HSE12s predicts that AlCu5Ag2 [I4/mmm, #139] has a N(E) within ~0.2 eV of EF of 0.172 states/eV per atom. hybrid DFT (HSE06) predicts that VZrHfN2 [R3m, #160] (using the HfZrNbN2 cell parameters) has a N(E) within ~0.2 eV of EF of 0.398 states/eV per atom. DFT (r2SCAN) predicts that Ge3C [P3m1, #156] (ε_biax = -2.4% in the (10-10) plane, all other strains zero) has a N(E) within ~0.2 eV of EF of 0.140 states/eV per atom, an unscreened plasma energy averaged over polarisation directions of 2.457 eV, an energy relative to the unstrained structure of 17.04 meV per atom, a mean in-plane normal stress in the tension-positive convention of -6.979 GPa and an average Fermi velocity of 4.130 10⁵ m/s. r²SCAN+SOC predicts that InRh3 [Pm-3m, #221] has a N(E) within ~0.2 eV of EF of 1.029 states/eV per atom and an average Fermi velocity of 3.048 10⁵ m/s. hybrid DFT (HSE06) predicts that PdAuO2 [R-3m] has a N(E) within ~0.2 eV of EF of 0.441 states/eV per atom and an average Fermi velocity of 5.104 10⁵ m/s. PBEsol+SOC gives Zn2ScLa [Fm-3m, #225] (remark: doubtful: the average over energy may be far from the value at the Fermi level itself, and can even change the other way) a N(E) within ~0.2 eV of EF of 1.198 states/eV per atom. hybrid DFT (HSE06) predicts that CaAg2Ge [R-3m] has a N(E) within ~0.2 eV of EF of 0.242 states/eV per atom, an average Fermi velocity of 7.961 10⁵ m/s, a VRH shear modulus G of 19.31 GPa, a Young's modulus E in the Hill approximation of 50.35 GPa, an elastic tensor component C11 of 115.6 GPa and an elastic tensor component C12 of 42.42 GPa. hybrid DFT (HSE06) predicts that ordered FeSn0.5Ge0.5 [P4/mmm, #123] has a N(E) within ~0.2 eV of EF of 0.155 states/eV per atom. DFT (r2SCAN) predicts that AlGaZn2La [Imm2, #44] has a N(E) within ~0.2 eV of EF of 0.273 states/eV per atom, a VRH shear modulus G of 53.05 GPa, a Young's modulus E in the Hill approximation of 130.4 GPa, a polycrystalline Poisson's ratio ν (Hill average) of 0.229, a polycrystalline longitudinal sound velocity of 4.934 km s⁻¹ and an isotropic aggregate VS of 2.925 km s⁻¹. hybrid DFT (HSE06) gives NbTa2CN2 [Pm, #6] (shear strain of +4.5% between the [100] and [010] directions) a N(E) within ~0.2 eV of EF of 0.169 states/eV per atom, an energy relative to the unstrained structure of 12.05 meV per atom and a shear stress component of 7.327 GPa. revTPSS gives Al2Cu3Ta [P4/mmm, #123] a N(E) within ~0.2 eV of EF of 0.303 states/eV per atom. r²SCAN+SOC predicts that Au3Pt [C2/m, #12] ((001) biaxial strain, ε = -1.2%) has a N(E) within ~0.2 eV of EF of 0.408 states/eV per atom and an average Fermi velocity of 7.291 10⁵ m/s. r²SCAN-L predicts that In3TiN4 [Pm, #6] has a N(E) within ~0.2 eV of EF of 0.423 states/eV per atom. OFR2 gives PtRh2Cu [I4/mmm, #139] (using the IrRh2Pt cell parameters) a N(E) within ~0.2 eV of EF of 1.163 states/eV per atom and an average Fermi velocity of 2.580 10⁵ m/s. r²SCAN+SOC predicts that SrPtTe [I41md] has a N(E) within ~0.2 eV of EF of 0.190 states/eV per atom. mBEEF gives PdCo3GeSi3 [R3, #146] a N(E) within ~0.2 eV of EF of 0.425 states/eV per atom. TASK predicts that PdCu2In [P4/mmm] has a N(E) within ~0.2 eV of EF of 0.340 states/eV per atom and an average Fermi velocity of 8.412 10⁵ m/s. DFT (PBEsol) predicts that Au5In [C2/m] has a N(E) within ~0.2 eV of EF of 0.300 states/eV per atom, a VRH shear modulus G of 18.27 GPa, a Young's modulus E in the Hill approximation of 52.71 GPa, a polycrystalline Poisson's ratio ν (Hill average) of 0.442, a polycrystalline longitudinal sound velocity of 3.196 km s⁻¹ and an isotropic aggregate VS of 1.028 km s⁻¹. DFT (PBEsol) gives CaTi2Ir2 [I4/mmm] (at 5 GPa) a N(E) within ~0.2 eV of EF of 0.790 states/eV per atom. DFT (PBEsol) predicts that In3CdBa [I4mm, #107] has a N(E) within ~0.2 eV of EF of 0.384 states/eV per atom, a VRH shear modulus G of 18.78 GPa, a Young's modulus E in the Hill approximation of 49.00 GPa, an elastic tensor component C11 of 58.42 GPa, an elastic tensor component C12 of 23.83 GPa and an elastic tensor component C13 of 38.27 GPa. DFT (r2SCAN) gives B11 TiAg a N(E) within ~0.2 eV of EF of 0.499 states/eV per atom, an unscreened plasma energy averaged over polarisation directions of 4.447 eV, an ab-plane unscreened plasma frequency of 4.831 eV, a Drude plasma frequency for light polarized along c of 3.558 eV, a (ρλ)_avg over directions of 17.51 10⁻¹⁶ Ω m² and an in-plane ρλ product of 16.55 10⁻¹⁶ Ω m². PBEsol+SOC predicts that CdRuMg2 [Imm2, #44] (using the Mg2RuIn cell parameters) has a N(E) within ~0.2 eV of EF of 0.575 states/eV per atom and an average Fermi velocity of 4.204 10⁵ m/s. DFT (PBEsol) predicts that AlCoGe [P4/nmm, #129] ((110) biaxial strain, ε = +1%) has a N(E) within ~0.2 eV of EF of 0.470 states/eV per atom, a spin polarization near the Fermi level of 23.76 %, a largest on-site spin moment of 0.389 μB, an energy relative to the unstrained structure of 2.300 meV per atom and a mean in-plane normal stress in the tension-positive convention of 2.723 GPa. DFT (r2SCAN) predicts that ZnFeY2O6 [R-3, #148] (using the La2FeZnO6 cell parameters) has a N(E) within ~0.2 eV of EF of 0.182 states/eV per atom, a spin polarization near the Fermi level of 100 % and a largest on-site spin moment of 3.491 μB. DFT (r2SCAN) gives Hf2O [P42/mnm] a N(E) within ~0.2 eV of EF of 0.395 states/eV per atom, an unscreened plasma energy averaged over polarisation directions of 3.975 eV, an ab-plane unscreened plasma frequency of 3.936 eV, a Drude plasma frequency for light polarized along c of 4.052 eV, a (ρλ)_avg over directions of 15.89 10⁻¹⁶ Ω m² and an in-plane ρλ product of 16.42 10⁻¹⁶ Ω m². DFT (r2SCAN) predicts that Cd5CoLa [P4/mmm, #123] (using the LaCoIn5 cell parameters) has a N(E) within ~0.2 eV of EF of 0.712 states/eV per atom, a spin polarization near the Fermi level of -2.40 % and a largest on-site spin moment of 1.946 μB. HSE12s predicts that ZrHfCGe [P-6m2, #187] has a N(E) within ~0.2 eV of EF of 0.277 states/eV per atom. optB86b-vdW predicts that Mg3HgO4 [Pmm2] has a N(E) within ~0.2 eV of EF of 0.033 states/eV per atom. TPSS gives Si4GeSn3 [Cmm2] (+4.5% biaxial strain in the (001) plane) a N(E) within ~0.2 eV of EF of 0.044 states/eV per atom. AM05 predicts that InZnAgMn [P4mm, #99] (-2.25% strain applied along the [110] axis) has a N(E) within ~0.2 eV of EF of 0.524 states/eV per atom, an average Fermi velocity of 4.033 10⁵ m/s, a spin polarization near the Fermi level of -15.06 %, a largest on-site spin moment of 2.927 μB and a uniaxial stress σ (positive in tension) of -1.818 GPa. SCAN predicts that SnCoMn2 [F-43m, #216] ((111) biaxial strain, ε = -1%) has a N(E) within ~0.2 eV of EF of 0.367 states/eV per atom and an average Fermi velocity of 5.125 10⁵ m/s. AM05 gives AlNi6Zr [P4/mmm, #123] (P = 8 GPa) a N(E) within ~0.2 eV of EF of 0.710 states/eV per atom.